First-principles data

formula, symmetry, case, method, remark, result, experimental value
trigonal ordered In0.5Ga0.5As, P3m1, "neutral indium monovacancy (site 3 of 3), 36-atom supercell, referenced to the pure elements", LDA, doubtful: it includes the strain energy of another functional's geometry, E_f 3.21 eV, -
monoclinic NiAgAl2, C2/m, "(010) face, 8.5-Å-thick slab", vdW-DF, -, density of states N(E) averaged over approximately EF ± 0.2 eV 0.549 states/eV per atom, -
anatase titanium dioxide, I41/amd, "nitrogen replacing oxygen, 1/20 substitution", PBE, -, calculated widest DOS gap near the Fermi level EF 0.990 eV; calculated gap between the highest occupied and lowest unoccupied levels 0.719 eV, "undoped TiO2 (anatase, I41/amd): band gap = 3.2 eV"
monoclinic BiSbSe2Te, P2/m, "2D slab, layer number N = 1", HSE06@PBE, -, electron affinity (EA) 4.47 eV, -
trigonal ordered AlSe0.75S0.25, P3m1, "iron replacing aluminum (site 2 of 4), 1/16 substitution", vdW-DF-cx, doubtful, net magnetic moment of the simulation cell (spin only) 3 Bohr magnetons, -
tetragonal ordered Sc0.5In0.5N, I41/amd, -, WC, -, average electron effective mass 0.21 m_e, -
tetragonal ordered In0.125Ga0.875Se, P-42m, -, PET-OMat-S (machine-learned potential), doubtful: the cell and its end members may not have kept one structure, ΔE_mix vs. I4/mcm InSe and I4/mcm GaSe 21.09 meV per atom, -
cupric oxide, -, "(101)-oriented film, ≈8-Å-thick layer", PBEsol, -, density of states N(E) averaged over approximately EF ± 0.2 eV 0.689 states/eV per atom, -